## GaN, Nb substitutional on Ga (Nb_Ga), defect charge +1, spin magnetic moment 1 μB
r²SCAN results
displacement of Nb from the lattice site: 0.11 Å